Simulation summary

| formula | symmetry | case | method | density of states within about 0.4 eV of the Fermi level [states/eV per atom] |
|---|---|---|---|---|
| rock-salt titanium(III) nitride | - | O dopant on a N site, 6.25% O-doped | r2SCAN | 0.402 |
| SnGe3 | No. 186 | Ga dopant on a Ge site (next to 3 Ge and 1 Sn), 16.7% Ga-doped | LDA | 0.280 |